RhAl in Pm-3m, Br trapped at a vacancy of Al, Br next to 8 Rh and 6 Al
functional: DFT (r2SCAN)
remark: not checked against measurements; the small cell strains the interstitial, raising its energy
binding energy of interstitial Br to the vacancy (positive if they attract, without zero-point energy): 5.74 eV
binding energy of interstitial Br to the vacancy (positive if they attract, with zero-point energy): 5.76 eV

amorphous In-Zn mixed oxide with a molar In-to-Zn ratio of 5:1, In atom (bonded to 6 O at 2.10 to 2.23 Å), quenched, defect-free, sample ID 4
functional: r²SCAN with semicore states
remark: such values missed their lab check, which had only other elements; a learned potential made the glass; the sign means little, as η is near 1
quadrupole coupling C_Q of ¹¹⁵In: -107 MHz

the reaction Hf(CH3)(NH3)Cp2* → Hf(CH3)Cp2* + NH3* on Hf/N-terminated HfN(100)
functional: optB88-vdW//rev-vdW-DF2
remark: the same calculation in rev-vdW-DF2 missed its lab check
activation barrier from the adsorbed reactant: 0.35 eV

bare, unpassivated (111) Cu₂O, Cl atom (bonded to Cu of the surface) of reacted SiH2Cl2 (split into ClH2Si (on Cu and O) and Cl (on Cu)), adsorbed at an areal density of 0.81/nm²
functional: r²SCAN on r²SCAN+rVV10 geometries
remark: another termination may be more stable; the surface is metastable, as it has a lower form; includes a rearrangement of the slab; other products may be lower
Bader charge of Cl (ground state): -0.59 e
Bader charge of Cl (with the core hole, counting its charge): 0.03 e
adsorbate's gain of Bader electrons with the core hole (which overstates the charge transfer): 0.32

wurtzite zinc oxide in No. 186, Hᵢ–N_O pair, overall spin moment 1 μB when the defect charge is +1, 0 μB when it is 0, metastable arrangement when it is +1
functional: hybrid DFT (HSE06)
remark: such energies were too low in their lab check
vertical emission energy if radiative (electron capture at charge +1): 1.33 eV
vertical photoionization energy (hole release from charge +1): 1.21 eV

pristine (110) face of RuAl, ordered monolayer of the alkyne C12H5F17 (R-C≡CH → RCC* + ½ H2, R = 1H,1H,2H,2H-perfluorodecyl), 2.66 molecules/nm², 1 per cell
functional: rev-vdW-DF2
remark: r2SCAN+rVV10's magnetism here may be an artefact
number of gauche bonds in the tails: 0 per cell
mean number of bonds to the surface: 6 per molecule
mean bond length from the molecule's C to the surface's Al: 2.06 Å
mean bond length from the molecule's C to the surface's Ru: 2.14 Å

bare Ge(100), with buckled dimers (p(2×2)), reaction H2S → SH* + H* (dissociative adsorption), slab model with a 1.28 nm² lateral cell
functional: rev-vdW-DF2//r²SCAN+rVV10
remark: not checked against measurements
adsorption energy before reaction (negative if bound): -0.66 eV
reaction energy (from the separated reactants to the product): -1.21 eV
reaction energy (from the separated reactants to the product, at the best site found): -1.38 eV

bare, unpassivated (110) In₀.₅Ga₀.₅As, surface As atom (bonded to 2 Ga and In, and to F of the adsorbate; 0.6 Å below the adsorbate-free surface's top heavy atom) beside reacted XeF2 (split into Xe (with no bond to the surface), F (on Ga) and F (on As)), adsorbed at an areal density of 0.69/nm²
functional: r²SCAN+rVV10
remark: the alloy is an ordered stand-in; other products may be lower
shortest bond length As-Ga: 2.48 Å
longest bond length As-Ga: 2.58 Å
bond length As-In: 2.65 Å
bond length As-F (to the adsorbate): 1.78 Å

the reaction H2O* + Cl* → HCl* + OH* on Mo(110) precovered with 8.9 Cl per nm², 1.12 nm² cell
functional: optB88-vdW//rev-vdW-DF2
remark: not checked against measurements; the layer rearranges into a higher form than its reference, and a lower one may exist
reaction energy (each species adsorbed separately): -0.21 eV

interstitial O near the interface of SiO2 on the polar faces of Al0.25Ga0.75N, 0.5 Å into the amorphous SiO2 from interface 2, the N face, (000-1), of Al0.25Ga0.75N against SiO2, bonded to 1 Ga + 1 Si at charge +2, bonded to 1 Ga + 1 Si at charge -2
functional: DFT (r2SCAN)
remark: one site in one model; shallow levels aren't counted; includes a wider rearrangement of the stack; the defect moves or rebonds away from this site; its depth differs with its charge
stable charge with the Fermi level at the VBM of Al0.25Ga0.75N: 1 e
stable charge with the Fermi level at the CBM of Al0.25Ga0.75N: -2 e

gaseous VHEt3, name: triethylhydridovanadium
functional: ωB97M-V//ωB97X-D3(BJ)
change in the cation's energy on relaxing from the neutral's geometry (the cation is rearranged): -2.01 eV
change in the anion's energy on relaxing from the neutral's geometry: -0.54 eV

a-SiCN:H with 21 at.% H (modeled as Si₄₆N₃₂C₂₆H₂₈), reaction Si-N + H2 → Si-H + H-N of one molecule with one Si-N bond, at one 1.84 Å bond picked for a low product, with the attacked Si bonded to 1 N and 3 C, and the leaving N to 3 Si at angles of 84° and 132° to the bond
functional: rev-vdW-DF2 on r²SCAN+rVV10 geometries
remark: barely checked against measurements; the glass is a bond-switching model; this glass's gap and easiest reactions may be those of defects; probably about 0.2 eV too low, to judge by coupled cluster on molecules
transition-state energy (relative to the free gas and the empty glass): 1.31 eV
activation barrier (from the molecule's lowest state beside the bond): 1.39 eV

beta-gallium oxide, N_O–Ca_Ga pair, defect charge +3, electron spin 1/2, O site with 3 O–Ga bonds averaging 1.91 Å and Ga site with 6 Ga–O bonds averaging 2.00 Å, symmetry approx. C1
functional: hybrid DFT (HSE06)
net spin on all the Ca atoms: 0.00 electrons
net spin on all the Ga atoms: 0.03 electrons
net spin on all the N atoms: 0.64 electrons
net spin on all the O atoms: 0.32 electrons

zinc-blende SiGe, substitutional vanadium on the Si site, an ordered alloy, charge -1, spin 1, about Td symmetry, nucleus: Ge with 3 Si at 2.38 to 2.39 Å and 1 V at 2.47 Å, 2.47 Å from the atom with the most spin, mean of 4 alike
functional: hybrid DFT (HSE06)
remark: the isotropic part lacks core polarization
principal ⁷³Ge hyperfine value (smallest in size): 22.8 MHz
principal ⁷³Ge hyperfine value (middle in size): 22.8 MHz
principal ⁷³Ge hyperfine value (largest in size): 26.7 MHz

amorphous Ga-Zn oxide (Ga:Zn = 1:2), Zn atom (bonded to 4 O and 1 H; to 4 O without the defect; 1.97 Å from the defect) at interstitial H (charge -1; as H on metal; nearest metals Zn at 1.6 Å, Zn at 1.7 Å, Zn at 2.0 Å, Zn at 2.7 Å and Zn at 3.4 Å)
functional: DFT (r2SCAN)
remark: such values missed their lab check; a learned potential made the glass; usually not the lowest form at this charge
quadrupole coupling C_Q of ⁶⁷Zn: 19.5 MHz
field-gradient asymmetry η: 0.67

perovskite-type BaTiO₃ in which sodium replaces 4 of the barium atoms and niobium replaces 4 of the titanium atoms in 8 formula units, one SQS, stress-free, space group Cc
functional: r²SCAN+rVV10
remark: not checked against measurements
share of O in the valence band edge: 0.99
share of Nb in the conduction band edge: 0.66
share of Ti in the conduction band edge: 0.24
share of O in the conduction band edge: 0.09